compound; symmetry; case; method; remark; electron affinity [eV]; lab value
rhombohedral Zn2AsBr; R3m, No. 160; (11-20) facet, d_slab = 6.1 Å; PBE+D3; -; 3.8; -
Al6C3SeS2; -; slab model of the (10-10) surface, approximately 10 Å in thickness, {11-20}-oriented in the parent hexagonal frame, gallium in place of the outermost aluminum; DFT (PBEsol); -; 3.6; -
cubic GaN; -; (110) facet, d_slab = 9.6 Å; DFT (PBEsol); -; 4.3; GaN (P63mc): electron affinity 4.1 eV (n-type)
monoclinic BiSbTe3; P2_1/m, No. 11; ultrathin sheet, layer number N = 1; RPBE+D3; -; 4.1; -
GeSb2Se4; -; ultrathin sheet; r2SCAN meta-GGA; doubtful; 4.7; -
rock-salt SnTe; -; (001) facet, d_slab = 15.7 Å; WC; -; 3.9; SnTe (cubic, Fm-3m): electron affinity 4.5 eV (298 K)
zircon-type HfSiO4; -; (110) facet, d_slab = 7.0 Å; DFT (PBEsol); -; 3.6; -
monoclinic ordered Mg0.6Zn0.4O; C2/m, No. 12; (100) facet, d_slab = 12.9 Å; HSE06+D4; -; 4.6; -
tetragonal CuRbTe; P4/nmm, No. 129; (100) facet, d_slab = 4.7 Å; DFT (PBEsol); -; 1.9; -
monoclinic ordered SnS1.25Se0.75; Cm, No. 8; ultrathin sheet, 2-layer-thick film; optB88-vdW; doubtful; 5.5; -
β-Si3N4; -; (0001) facet, d_slab = 4.4 Å; r2SCAN meta-GGA; -; 4.5; Si3N4 (amorphous): electron affinity 2 eV
monoclinic PtSnS4; P2/m, No. 10; ultrathin sheet, 2-layer-thick film; DFT (PBE); -; 4.9; -
α-NaFeO2-type BiKS2; -; (11-20) facet, d_slab = 4.2 Å; DFT (PBE); -; 2.2; -
rhombohedral ordered MoSe1.75S0.25; R3m, No. 160; ultrathin sheet, 2-layer-thick film; DFT-LDA; doubtful; 4.3; -
AlBN2; -; sheet; LAK; -; 1.9; -
Pb3SSeTe; P3m1; (11-20) surface, 4.4 Å film; DFT (PBE); -; 3.3; -
beta-Ge3N4; P63/m; (0001) surface, 7.8 Å film; DFT (PBE); -; 5.3; -
GaAlAs2; -; (11-20) film, about 10 Å thick ({110} on the underlying cubic axes), with P for the outermost As; r2SCAN+D3(BJ); -; 4.4; -
wurtzite CdO; P63mc; (11-20) surface, 7.3 Å film; BLYP; -; 5.0; -
Ga3TeSe2; -; ultrathin sheet; DFT (PBE); -; 4.0; -
CaAl2Ge2; P-3m1; (11-20) surface, 4.2 Å film; revPBE+D3(BJ); -; 3.5; -
rhombohedral GeSb2Te4; R3m, No. 160; ultrathin sheet, layer number N = 1; rev-vdW-DF2; doubtful; 4.9; -
rock-salt NaH; -; (001) facet, d_slab = 7.2 Å; DFT (PBE); -; 0.9; -
B1 PbSe; -; (001) facet, d_slab = 18.6 Å; DFT (PBE); -; 3.7; PbSe (Fm-3m): electron affinity 4.2 eV